Simulation summary

formula, space group, theory, average volume per atom [Å^3/atom]
rhombohedral C2 Hf5 N3, "R3̄m, #166", PBEsol, 11.8